Computed values

transition-state theory on RPBE with PBEsol's prefactor run on single Al atom adsorbed at an A-type, square-microfaceted step of Ti(0001) (remark: the same calculation in r2SCAN+rVV10 missed its lab check on barriers) finished: terrace hopping rate per path at 25 °C = 1.4e+10 s⁻¹, terrace hopping rate per path at 100 °C = 4.4e+10 s⁻¹, terrace hopping rate per path at 250 °C = 1.6e+11 s⁻¹
transition-state theory on RPBE with r²SCAN+rVV10's prefactor run on a single Ag adatom at a B step (with a triangular microfacet) of Os(0001) (remark: the same calculation in r2SCAN+rVV10 missed its lab check on barriers; only a scale, as the barrier is under 3 kT) finished: terrace hopping rate per path at 25 °C = 7.7e+10 s⁻¹, terrace hopping rate per path at 100 °C = 1.3e+11 s⁻¹, terrace hopping rate per path at 250 °C = 2.5e+11 s⁻¹, terrace hopping rate per path at 400 °C = 3.6e+11 s⁻¹
transition-state theory on r²SCAN+rVV10 run on single Co atom adsorbed at an A-type, square-microfaceted step of Ir(111) (remark: this method missed its lab check on barriers) finished: terrace hopping rate per path at 25 °C = 1.7e+09 s⁻¹, terrace hopping rate per path at 100 °C = 7.3e+09 s⁻¹, terrace hopping rate per path at 250 °C = 3.8e+10 s⁻¹, terrace hopping rate per path at 400 °C = 9.6e+10 s⁻¹
transition-state theory on RPBE with r²SCAN+rVV10's prefactor run on isolated Sb(ads) at step B (triangular microfacet) of Zn(0001) (remark: the same calculation in r2SCAN+rVV10 missed its lab check on barriers; only a scale, as the barrier is under 3 kT) finished: terrace hopping rate per path at 100 °C = 1.6e+11 s⁻¹, terrace hopping rate per path at 250 °C = 3.3e+11 s⁻¹, terrace hopping rate per path at 400 °C = 4.9e+11 s⁻¹
transition-state theory on r²SCAN+rVV10 run on stepped W(110) surface with a single Al adatom at a close-packed step (remark: this method missed its lab check on barriers; the slab's magnetism may be an artefact) finished: terrace hopping rate per path at 25 °C = 160 s⁻¹, terrace hopping rate per path at 100 °C = 21000 s⁻¹, terrace hopping rate per path at 250 °C = 5.3e+06 s⁻¹, terrace hopping rate per path at 400 °C = 1.1e+08 s⁻¹
transition-state theory on r²SCAN+rVV10 run on isolated Zn(ads) at step B (triangular microfacet) of Ag(111) (remark: this method missed its lab check on barriers; only a scale, as the barrier is under 3 kT) finished: terrace hopping rate per path at 25 °C = 1.2e+11 s⁻¹, terrace hopping rate per path at 100 °C = 2e+11 s⁻¹, terrace hopping rate per path at 250 °C = 3.6e+11 s⁻¹, terrace hopping rate per path at 400 °C = 5e+11 s⁻¹
transition-state theory on r²SCAN+rVV10 with RPBE's prefactor run on a single Zn adatom at a close-packed step of Ni(100) (remark: this method missed its lab check on barriers) finished: terrace hopping rate per path at 25 °C = 13000 s⁻¹, terrace hopping rate per path at 100 °C = 660000 s⁻¹, terrace hopping rate per path at 250 °C = 5.6e+07 s⁻¹, terrace hopping rate per path at 400 °C = 6.6e+08 s⁻¹
transition-state theory on PBEsol with r²SCAN+rVV10's prefactor run on single Mg atom adsorbed at an A-type, square-microfaceted step of Re(0001) (remark: the same calculation in r2SCAN+rVV10 missed its lab check on barriers; only a scale, as the barrier is under 3 kT) finished: terrace hopping rate per path at 25 °C = 1.7e+11 s⁻¹, terrace hopping rate per path at 100 °C = 3e+11 s⁻¹, terrace hopping rate per path at 250 °C = 5.6e+11 s⁻¹, terrace hopping rate per path at 400 °C = 7.9e+11 s⁻¹
transition-state theory on r²SCAN+rVV10 with PBEsol's prefactor run on single Al atom adsorbed at an A-type, square-microfaceted step of Zr(0001) (remark: this method missed its lab check on barriers; the slab's magnetism may be an artefact; only a scale, as the barrier is under 3 kT) finished: terrace hopping rate per path at 400 °C = 2.3e+11 s⁻¹
transition-state theory on r²SCAN+rVV10 with RPBE's prefactor run on single Bi adatom at a close-packed step of fcc Co(100) (remark: this method missed its lab check on barriers) finished: terrace hopping rate per path at 25 °C = 2400 s⁻¹, terrace hopping rate per path at 100 °C = 140000 s⁻¹, terrace hopping rate per path at 250 °C = 1.4e+07 s⁻¹, terrace hopping rate per path at 400 °C = 1.8e+08 s⁻¹
transition-state theory on r²SCAN+rVV10 with PBEsol's prefactor run on isolated Ag(ads) at step B (triangular microfacet) of Pd(111) (remark: this method missed its lab check on barriers; the slab's magnetism may be an artefact; only a scale, as the barrier is under 3 kT) finished: terrace hopping rate per path at 100 °C = 1.2e+11 s⁻¹, terrace hopping rate per path at 250 °C = 2.5e+11 s⁻¹, terrace hopping rate per path at 400 °C = 3.7e+11 s⁻¹
transition-state theory on PBEsol with r²SCAN+rVV10's prefactor run on stepped Pt(100) surface with a single In adatom at a close-packed step (remark: the same calculation in r2SCAN+rVV10 missed its lab check on barriers) finished: terrace hopping rate per path at 25 °C = 110 s⁻¹, terrace hopping rate per path at 100 °C = 15000 s⁻¹, terrace hopping rate per path at 250 °C = 3.9e+06 s⁻¹, terrace hopping rate per path at 400 °C = 8.4e+07 s⁻¹
transition-state theory on PBEsol with r²SCAN+rVV10's prefactor run on isolated Ni(ads) at step B (triangular microfacet) of Au(111) (remark: the same calculation in r2SCAN+rVV10 missed its lab check on barriers; the adatom is metastable, as it's lower once it enters or rearranges the surface) finished: terrace hopping rate per path at 25 °C = 1.1e+10 s⁻¹, terrace hopping rate per path at 100 °C = 3e+10 s⁻¹
transition-state theory on PBEsol run on single Sb atom adsorbed at an A-type, square-microfaceted step of Rh(111) (remark: the same calculation in r2SCAN+rVV10 missed its lab check on barriers) finished: terrace hopping rate per path at 25 °C = 4.8e+08 s⁻¹, terrace hopping rate per path at 100 °C = 2.5e+09 s⁻¹, terrace hopping rate per path at 250 °C = 1.7e+10 s⁻¹, terrace hopping rate per path at 400 °C = 4.9e+10 s⁻¹
transition-state theory on PBEsol run on a single Bi adatom at a close-packed step of V(110) (remark: the same calculation in r2SCAN+rVV10 missed its lab check on barriers; the adatom is metastable, as it's lower once it enters or rearranges the surface) finished: terrace hopping rate per path at 25 °C = 3.9e+10 s⁻¹
transition-state theory on RPBE with r²SCAN+rVV10's prefactor run on a single Sb adatom at an A step (with a square microfacet) of Al(111) (remark: the same calculation in r2SCAN+rVV10 missed its lab check on barriers) finished: terrace hopping rate per path at 25 °C = 6.2e+08 s⁻¹, terrace hopping rate per path at 100 °C = 3.2e+09 s⁻¹, terrace hopping rate per path at 250 °C = 2e+10 s⁻¹, terrace hopping rate per path at 400 °C = 5.7e+10 s⁻¹
transition-state theory on r²SCAN+rVV10 with PBEsol's prefactor run on a single Fe adatom at an A step (with a square microfacet) of Hf(0001) (remark: this method missed its lab check on barriers; functionals disagree on its spin; the slab's magnetism may be an artefact) finished: terrace hopping rate per path at 25 °C = 1.2e+11 s⁻¹, terrace hopping rate per path at 100 °C = 2.7e+11 s⁻¹